Computed values

Task: estimate the PBEsol result for tetragonal (P42/nmc) ZrO2 with La on 6.25% of the cation sites, compensating vacancies on 1.56% of the O sites and uncompensated vacancies on 1.56% of the O sites (stress-free, one quasi-random Zr30La2O62 cell) (remark: the same calculation in r2SCAN+rVV10 missed its lab check).
Answer: average low-frequency dielectric constant at constant strain 52.8, lowest principal static dielectric constant at constant strain 22.7, middle principal static relative permittivity at fixed strain 58.5 and ε_max^S (static, largest principal value) 77.2

Q: What does HISS give for a Zr monovacancy in HfZrO4 [No. 7] (spin state with total moment 0 μB for defect charge 0 and 1 μB for defect charge -1) (remark: the same atoms are lower as another defect)?
A: The ΔQ (0/-1) is 6.34 amu^½ Å and the largest shift in atomic position between the relaxed 0 and -1 charge states is 1.06 Å.

Task: estimate the PBEsol ΔSCF on r2SCAN+rVV10 geometries result for a C atom (in a molecule with no bond to the surface; bonded to 3 F and C; one of 2 alike) of intact adsorbed hexafluoroacetylacetone (enol) on hydroxylated α-Al2O3(0001) (15.3 bridging OH/nm²) (θ = 0.73 nm⁻²) (remark: not checked against measurements; at best metastable, as a reacted form is lower; less sure, as electrons probably drifted into a level that the hole pulls down).
Answer: C 1s core-electron binding energy shift (ΔCEBE) relative to isolated Hhfac (C attached to 3 F and C, bonds to non-H atoms of 1.32, 1.34, 1.35 and 1.54 Å) -1.14 eV

Task: estimate the r2SCAN+rVV10 result for the band of the C-C stretch of CH bonded to two C and Ru (mixed with the bend of CH bonded to two C and Ru; the 4th highest in wavenumber of 4 such; one mode per cell) at the reacting site after the step aniline → NHPh* + H* (aniline dissociates at a bond to H) on bare Ru(0001) (1.0 nm² cell) (remark: such values missed their lab check in r2SCAN+rVV10; the product may have lower forms).
Answer: ω_harm 939 cm^-1

Q: What does r2SCAN give for an O vacancy in amorphous In-Ga-Zn oxide (In:Ga:Zn = 4:1:1) (mean over O sites bonded to 2 In + 2 Ga) (remark: a learned potential made the glass; not checked against measurements)?
A: The site energy relative to the O-site mean in charge state +2 is -0.14 eV.

Task: estimate the r2SCAN+rVV10 result for one Bi atom on free-standing nanoporous graphene with a H-terminated one-ring pore (6 C atoms removed, 6 rim atoms each bonded to one H) (relaxed adsorption geometry).
Answer: Bader charge on the Bi atom 0.08 e, Hirshfeld magnetic moment of Bi 2.73 Bohr magnetons, total magnetic moment 3 Bohr magnetons, shortest Bi-H distance 3.38 Å and shortest Bi-C distance 4.01 Å

Task: estimate the PBE0-D3(BJ)/SMD//B3LYP-D4 result for aqueous-phase scission of the boron–oxygen bond in B(OH)2-OB(OH)2 (a molecular model for B2O3) by the OH⁻ ion (3 extra explicit H2O, [etchant] = 1 M, associative pathway) (remark: this method missed its lab check).
Answer: maximum Gibbs energy rise from the reactants or any minimum to a later transition state at 25 °C 42.6 kJ mol⁻¹ and log10(k_Eyring/s⁻¹) per bond at 25 °C with 1 mol/L etchant 5.3

Task: estimate the CCSD(T)//ωB97X-D3(BJ) result for the gas-phase ion-pair formation e⁻ + Si(iPr)F3 → SiF3⁻ + iPr⁺ + e⁻ (remark: not checked against measurements).
Answer: thermochemical threshold E_th(0 K) 9.08 eV

Task: estimate the transition-state theory on rev-vdW-DF2//r2SCAN+rVV10 result for MoO2Cl2 adsorbed on a full inhibitor layer of trimethoxy(propyl)silane (bound by Si(nPr)(OMe)3 → SiC5H13O2* + CH2O* + ½ H2; 2.0 per nm²) on Mo(110) (clean surface) (lateral cell area 1.54 nm², under 10 Pa of gas) (remark: not checked against measurements; it binds more strongly between the inhibitors; the adsorbed precursor is ionized, so this holds only at about one per cell; with estimated vibrations).
Answer: base-10 logarithm of the equilibrium fractional coverage of the intact adsorbate at 400 °C, without reactions -6.3

Task: estimate the transition-state theory on HSE06-D3(BJ)//r2SCAN+rVV10 result for the reaction N-H* + HfI4 → N-HfI3* + HI on amorphous Si3N4 with 4.3×10¹⁴ cm⁻² NH2 and 4.3×10¹⁴ cm⁻² NH (lateral cell area 1.16 nm², under 10 Pa of gas) (remark: r2SCAN+rVV10 missed its lab check on sticking probabilities; includes a surface proton's move; its edge-sharing tetrahedra may be unusually reactive; one patch of a glass that a learned potential made; the slab has a lower form).
Answer: Arrhenius activation energy at 250 °C, relative to the adsorbed state 1.07 eV and common logarithm of the forward reaction rate coefficient (per second, from the adsorbed state) at 250 °C 1.4

Q: What does LAK + Boltzmann transport with a constant relaxation time give for 1T-RhTe2 (r2SCAN-relaxed structure) (remark: the same calculation in r2SCAN missed its lab check on Hall coefficients for a constant mean free path; without dispersion, so weakly bound layers or chains may lie too far apart)?
A: The low-field Hall coefficient R_0 for H ∥ a at T = 295 K is 0.120 ×10⁻¹⁰ m³/C, the low-field ordinary Hall coefficient R_H at 295 K for B ∥ c is 1.93 ×10⁻¹⁰ m³/C and the directional mean of the ordinary Hall coefficient for ω_cτ ≪ 1 at 295 K (R_H < 0 for electrons) is 0.722 ×10⁻¹⁰ m³/C.

Task: estimate the HSE06 on r2SCAN geometries result for 4H-SiC (P63mc) doped with arsenic to 1.3×10²¹ cm⁻³ (2.78% of the carbon sites) (charge-neutral periodic doping, hexagonal site bonded to 4 silicon atoms, cell fixed to the undoped r2SCAN lattice, dopant site symmetry 3m, no spin-orbit interaction) (remark: not checked against measurements; another form is close in energy, and other methods may prefer it).
Answer: free-electron density normalized to the dopant density (n/N_dop) 1

Task: estimate the r2SCAN result for an In atom (bonded to 5 O; 3.99 Å from the defect) at an O vacancy (charge +2; the missing O was bonded to 3 In; nearest metals In at 2.2 Å, In at 2.9 Å, In at 3.0 Å, Zn at 3.1 Å and Ga at 3.6 Å) in In-Ga-Zn oxide (amorphous, 2:1:2 metal atomic ratio) (remark: such values missed their lab check, which had only other elements; a learned potential made the glass).
Answer: ¹¹⁵In NQCC (C_Q) -333 MHz and η (EFG) 0.43

Q: What does B3LYP-D4/C-PCM give for the second intermediate in the aqueous cleavage of the Ga-O bond of Ga(OH)2(H2O)-OIn(OH)2(H2O) (a cluster model of an oxide of In, Ga, Zn or Sn, such as IGZO or ITO) by HF with H3O⁺ (3 further explicit waters, etchant at 1 mol/L, its parts already together, a path on which the metal first binds the new group; at this point: with the bond whole and a new group other than water on the metal)?
A: The gallium–oxygen separation along the bond to the leaving group is 2.268 Å, the interatomic distance between Ga and F in the new bond is 1.867 Å and the angle between the newly bound group and the leaving group at the reaction center is 174 deg.

Q: What does r2SCAN + a Boltzmann size-effect model give for PdBi [P63/mmc] ((10-11) top surface, current along [-12-10], single crystal with fully diffuse surfaces) (remark: not checked against measurements; its bulk resistivity comes from a calculation that missed its lab check)?
A: The resistivity of a 5 nm wide square wire at 295 K is 31.9 μΩ-cm, the resistivity of a 10 nm wide square wire at 295 K is 21.0 μΩ-cm and the resistivity of a 20 nm wide square wire at 295 K is 15.5 μΩ-cm.

Task: estimate the rev-vdW-DF2 result for H2O2 adsorbate on the Ti-terminated face of bare TiN(111) (coverage 1.08 per nm², reacted: split into 2 × OH (on Ti), 1 O-O bond opened) (remark: may include a change of the slab's magnetic state).
Answer: shortest O-Ti bond length between adsorbate and surface 2.12 Å